DFT results

Calculations on Hg2BeTe3 [Cmc21] with r²SCAN+rVV10 shifted to the HSE06 gap yield a refractive index in the long-wavelength limit of 3.10, a clamped-ion dielectric permittivity ε(∞) of 9.59, a n at 589 nm of 3.65, a birefringence in the long-wavelength limit of 0.075, a 589 nm birefringence of 0.176 and an energy at which direct absorption first reaches 1 per micrometre of 1.33 eV.
With DFT (r2SCAN), we obtain for Al<sub>3</sub>IrZr<sub>3</sub> [Cmcm, orthorhombic] a mean Zr Bader volume of 16.7 Å3, a mean Ir Bader volume of 30.6 Å3 and a mean Al Bader volume of 16.1 Å3.
Calculations on Sc5Cu2 [C2/c] with DFT (r2SCAN) yield a number of electrons per f.u. not assigned to any atom of 0.40.
Calculations on TlTe [I4/mcm] with r²SCAN+rVV10 yield a plasma frequency ω<sub>p</sub> of 2.26 eV, a v<sub>F</sub>,rms of 4.76 ×10⁵ m/s, a ρλ of 54.2 ×10⁻¹⁶ Ω m², an ω<sub>p</sub>,min of 1.23 eV, a maximum plasma energy ħω_p of 3.51 eV and a product of bulk resistivity and mean free path (ρ<sub>0λ</sub>) along the optimal axis of 26.2 ×10⁻¹⁶ Ω m².
With r²SCAN+rVV10, we obtain for EuKRb$_{2}$I$_{6}$ [No. 12] a DOS at the Fermi level (SOC included) of 0.37 per eV per atom.
With DFT (r2SCAN), we obtain for Al<sub>5</sub>Ti<sub>6</sub>V [P2/m, monoclinic] an elastic modulus c<sub>46</sub> of 37.5 GPa.
With r²SCAN+rVV10, we obtain for Bi<sub>3</sub>Sr [C2/m, monoclinic] a resistivity × MFP, worst axis of 97.2 ×10⁻¹⁶ Ω m².
With DFT (r2SCAN), we obtain for CoCrRh<sub>2</sub> [Pmmm, orthorhombic] a plasma frequency ω<sub>p</sub> of 4.55 eV, a v<sub>F</sub>,rms of 3.63 ×10⁵ m/s, a ρλ of 9.22 ×10⁻¹⁶ Ω m², an ω<sub>p</sub>,min of 4.40 eV, a maximum plasma energy ħω_p of 4.76 eV and a product of bulk resistivity and mean free path (ρ<sub>0λ</sub>) along the optimal axis of 8.45 ×10⁻¹⁶ Ω m².